Simulation summary

formula, space group, case, functional, remark, result
ordered Mo0.75W0.25Se2, #6, -, r2SCANh, doubtful: it includes the strain energy of another functional's geometry, energy relative to the R3m ordering 0.750 meV per atom
Cu2InBi3, #38, -, SOGGA, -, calculated bandgap energy 0.00 eV
Fe6PtPd, #225, [001] axis strained uniaxially by +1%, PBEsol, "doubtful: the k-mesh, or the interpolation on it, may be too coarse", magneto-crystalline anisotropy energy per atom (positive values indicate an easy axis) -0.012 meV per atom; magnetocrystalline anisotropy constant K (K > 0 for an easy axis) -0.157 MJ/m³
Sr2HfFeO6, #225, -, rMS-RPBEl, -, heat of formation -2.50 eV/atom
LaIn3, #221, lattice fixed to that of CaIn3, PET-MAD-S 1.6 (machine-learned potential), -, frequency of the lowest Γ-point optical mode (negative values denote imaginary frequencies) 71.85 1/cm
V2Pt2Se5Te3, #156, -, optB88-vdW, -, electron spin polarization in an energy window around EF 64.14 %; largest local magnetic moment (spin contribution) 1.593 μB
LaHfSbO6, #149, "(11-20) biaxial strain, ε∥ = +1%, ε⊥ = 0", r²SCAN, -, strong-absorption edge at α = 10 × 10⁴ cm⁻¹ 4.880 eV; R at 589 nm 10.96 %; index of refraction at 589 nm 1.990; extinction coefficient k at 589 nm 0.000; index of refraction at 193 nm 2.287; extinction coefficient k at 193 nm 0.458
HfTiNi2Cu2In2, #82, -, MACE-MPA-0 (machine-learned potential), -, Hill shear modulus 30.56 GPa; isotropic Young's modulus in the Voigt–Reuss–Hill (VRH) scheme 82.55 GPa; largest normal-mode wavenumber at the simulation cell's Brillouin-zone center 228.2 1/cm; total energy minus that of the P-4m2 configuration in which 100% of pairs are unlike 110.7 meV per atom; ν (Hill average) 0.351; polycrystalline longitudinal elastic wave velocity vl 3.836 km s⁻¹
MnPtCo4, #65, -, PBEsol, -, electronic density of states near the Fermi level (within about 0.2 eV) 0.912 states/eV per atom; electron spin polarization in an energy window around EF -20.96 %; largest local magnetic moment (spin contribution) 3.108 μB
MnCd2Bi3S6, #12, -, PBEsol, not the ground state, electronic density of states near the Fermi level (within about 0.4 eV) 0.445 states/eV per atom; electron spin polarization in an energy window around EF 1.06 %; largest local magnetic moment (spin contribution) 2.734 μB
Ba2SrAu3In9, Fmm2, -, r²SCAN, -, electronic density of states near the Fermi level (within about 0.4 eV) 0.394 states/eV per atom
Ti2Co3Ni2Al3, #99, at 8 GPa, r²SCAN, "doubtful: the cells may be in different spin or electronic states, so their differences needn't come from the stated change", electronic density of states near the Fermi level (within about 0.2 eV) 0.590 states/eV per atom; electron spin polarization in an energy window around EF 15.35 %; largest local magnetic moment (spin contribution) 1.104 μB